Crystal & Case & Theory & Remark & Result \\
\hline
the gas-phase dissociative ionization e⁻ + NMe3 → CH2NMe2⁺ + H + 2 e⁻ & parent molecule: trimethylamine & B2GP-PLYP-D3(BJ)//ωB97X-D3(BJ) & this method's mean absolute error is over its lab check's limit & minimum energy thermochemically required for the reaction at 0 K 9.27 eV \\
bare molybdenum(110) & bis(ethylbenzene)molybdenum adsorbed on a full inhibitor layer of aniline (bound by aniline → C6H6N* + ½ H2; 2.6 per nm²), less one molecule per cell,, 1.54 nm² slab cell, gas phase at 10 Pa & transition-state theory on optB88-vdW//r2SCAN+rVV10 & not checked against measurements; a structure isn't fully relaxed; with estimated vibrations & log10 of the equilibrium fractional coverage by the intact molecule at 250 °C, ignoring reactions -0.3 \\